According to r2SCAN, NiIrSi2 (Pmn21, #31) (sheared by +1.5% between the [100] and [001] axes) has a mean density of states in a window of roughly ±0.2 eV centred on EF of 0.156 states/eV per atom, a total energy per atom referenced to zero strain of 1.153 meV per atom and a tangential stress of 1.850 GPa.

According to PBEsol, hexagonal tungsten monocarbide (under 4 GPa pressure) has a mean density of states in a window of roughly ±0.2 eV centred on EF of 0.145 states/eV per atom, a Drude plasma energy ħω_p averaged over directions of 3.390 eV, an in-plane Drude plasma frequency of 3.407 eV, a Drude plasma frequency for light polarized along c of 3.357 eV, an orientation-averaged ρλ product of 24.22 10⁻¹⁶ Ω m² and an in-plane ρ0 × λ (⊥ c) of 23.19 10⁻¹⁶ Ω m².

At the LDA level, Sn2GeC (P-4m2) (at 4 GPa) shows a mean density of states in a window of roughly ±0.2 eV centred on EF of 0.117 states/eV per atom.

At the PBE level, fcc gold shows a mean density of states in a window of roughly ±0.2 eV centred on EF of 0.294 states/eV per atom, a Fermi velocity averaged over the Fermi surface of 13.23 10⁵ m/s, a VRH shear modulus G of 19.25 GPa, a Young's modulus (Voigt–Reuss–Hill average) of 55.20 GPa, a C11 of 153.5 GPa and a C12 of 131.2 GPa. In the lab, Au (Fm-3m) shows a shear modulus of 27 GPa (fcc), a Young's modulus of 82.7 GPa (298 K), a C11 of 186 GPa (single crystal, 298 K, adiabatic) and a C12 of 157 GPa (fcc).